- KNbO3 (Pm), Zn substituting for Nb, 1 in 8: r2SCAN meta-GGA (remark: doubtful: it includes the strain energy of another functional's geometry) substitution energy 11.06 eV
- RhNaS₂ (P-3m1), (11-20) surface plane, 7.2-Å-thick slab: r2SCAN meta-GGA VBM depth below vacuum 4.77 eV
- In3AlAsSb3 (Amm2), S substituting for As, 1 in 4: r2SCAN meta-GGA length of lattice vector a 4.501 Å, b 9.002 Å, c 12.68 Å, average distance from the impurity site to the 4 nearest atoms 2.683 Å, volumetric strain based on volume per atom 0.435 %
- CdZn4S4Se (I-4m2), (100) surface, 3.9 Å film: DFT (PBEsol) VBM depth below vacuum 5.85 eV